Calculated properties

crystal; method; n-SBH [eV]
Cu(111) on MgTiO3(10−14) (ilmenite structure); r2SCAN+rVV10 with HSE06 band edges; 1.19